1. Mg/Ta-codoped Hf0.5Zr0.5O2 in the antipolar Pbca phase, 6.25 cation% Mg and 12.5 cation% Ta, stress-free, one quasi-random Hf13Zr13Ta4Mg2O64 cell: HSE06 on r²SCAN+rVV10 geometries (remark: not checked against measurements) total energy relative to the ferroelectric orthorhombic phase (Pca21) -4.3 meV per formula unit
2. Tb-doped antipolar orthorhombic Pbca ZrO2 with 18.8% Tb on the cation sites and 4.69% charge-compensating O vacancies on the O sites, stress-free, one quasi-random Zr26Tb6O61 cell: HSE06 on r²SCAN+rVV10 geometries (remark: not checked against measurements; the polar phase is strongly distorted; a more distorted form of the stress-free polar phase is lower; the antipolar phase is strongly distorted; a more distorted form of the stress-free antipolar phase is lower) total energy relative to the ferroelectric orthorhombic phase (Pca21) -10.1 meV per formula unit
3. monoclinic (P21/c) ZrO2 with N on 3.12% of the anion sites and Cl on 3.12% of the anion sites, stress-free, Zr32O60N2Cl2 cell: GGA-PBEsol (remark: not checked against measurements) total energy relative to the ferroelectric orthorhombic phase (Pca21) -59.7 meV per formula unit
4. t-phase (P42/nmc) HfO2 with La and Si dopants on 12.5% and 6.25% of the cation sites and compensating vacancies on 3.12% of the O sublattice, stress-free, one quasi-random Hf26La4Si2O62 cell: r²SCAN (remark: the same calculation in r2SCAN+rVV10 missed its lab check; the tetragonal cell is distorted, and is tetragonal only on average) total energy relative to the ferroelectric orthorhombic phase (Pca21) -45.2 meV per formula unit
5. monoclinic ZrO2:(N,F) (P21/c, N on 1.56% and F on 1.56% of anion sites), stress-free, Zr32O62NF cell: r²SCAN+rVV10 (remark: not checked against measurements) total energy relative to the ferroelectric orthorhombic phase (Pca21) -36.1 meV per formula unit
6. Hf0.5Zr0.5O2:Al,P (3.12 and 3.12 cat%, respectively) in the monoclinic P21/c phase, stress-free, one quasi-random Hf15Zr15AlPO64 cell: r²SCAN (remark: not checked against measurements) total energy relative to the ferroelectric orthorhombic phase (Pca21) -61.8 meV per formula unit
7. Mg-doped tetragonal (P42/nmc) Hf0.25Zr0.75O2 with Mg on 3.12% of cation sites and compensating vacancies on 1.56% of O sites, stress-free, one quasi-random Zr24Hf7MgO63 cell: HSE06 on r²SCAN+rVV10 geometries (remark: the same calculation in r2SCAN+rVV10 missed its lab check) total energy relative to the ferroelectric orthorhombic phase (Pca21) 30.2 meV per formula unit
8. La-doped tetragonal (P42/nmc) Hf0.75Zr0.25O2 with La on 12.5% of cation sites and compensating vacancies on 3.12% of O sites, stress-free, one quasi-random Hf21Zr7La4O62 cell: HSE06 on r²SCAN+rVV10 geometries (remark: the same calculation in r2SCAN+rVV10 missed its lab check; the tetragonal cell is distorted, and is tetragonal only on average; nearer to cubic than to tetragonal) total energy relative to the ferroelectric orthorhombic phase (Pca21) -20.6 meV per formula unit
9. antipolar orthorhombic (Pbca) ZrO2 with Sc on 3.12% of the cation sites and Cl on 1.56% of the anion sites, stress-free, one quasi-random Zr31ScO63Cl cell: GGA-PBEsol (remark: not checked against measurements) total energy relative to the ferroelectric orthorhombic phase (Pca21) -12.2 meV per formula unit
10. antipolar orthorhombic (Pbca) Hf0.5Zr0.5O2 where Sr occupies 3.12% of the cation sites and the O sublattice has 1.56% compensating and 1.56% uncompensated vacancies, stress-free, one quasi-random Zr16Hf15SrO62 cell: r²SCAN+rVV10 (remark: not checked against measurements) total energy relative to the ferroelectric orthorhombic phase (Pca21) -19.3 meV per formula unit
11. Mg/Ta-codoped Hf0.5Zr0.5O2 in the antipolar Pbca phase, 3.12 cation% Mg and 6.25 cation% Ta, stress-free, one quasi-random Zr15Hf14Ta2MgO64 cell: r²SCAN+rVV10 (remark: not checked against measurements) total energy relative to the ferroelectric orthorhombic phase (Pca21) -16.2 meV per formula unit
12. barium and niobium co-doped tetragonal-phase ZrO2 (P42/nmc), at 6.25% and 12.5% of cation sites, respectively, stress-free, one quasi-random Zr26Nb4Ba2O64 cell: r²SCAN+rVV10 (remark: this method missed its lab check; the tetragonal cell is distorted, and is tetragonal only on average) total energy relative to the ferroelectric orthorhombic phase (Pca21) -2.2 meV per formula unit